Computed values

r²SCAN molecular dynamics predicts that the recoil ejection of Cl from the surface of dimerized Si(100) (2×1) with a single Cl chemisorbed on every dimer atom (kick 50° from the outward normal at a random open azimuth to the Cl atom, which has 1 Cl-Si bond to the surface and is outermost, 1.18 nm² cell at 0 K, one trajectory after a recoil of 5.899 eV) has a sphere-integrated magnetic moment on the Cl after 193.04 fs of 0.48 μB.

r²SCAN molecular dynamics gives the recoil ejection of Cl from the surface of initially bare Cu(100), then modified (added Cl: 1.0 per nm²) (kick along the outward normal to the Cl atom, which has 4 Cl-Cu bonds to the surface and is outermost, 1.01 nm² cell at 0 K, one trajectory after a recoil of 3.771 eV) (remark: the fragment may still share charge with the slab where its flight was stopped) a sphere-integrated magnetic moment on the Cl after 13.21 fs of 0.00 μB, a sphere-integrated magnetic moment on the Cl after 24.46 fs of 0.00 μB, a sphere-integrated magnetic moment on the Cl after 40.16 fs of 0.00 μB, a sphere-integrated magnetic moment on the Cl after 55.75 fs of 0.00 μB and a sphere-integrated magnetic moment on the Cl after 77.96 fs of 0.27 μB.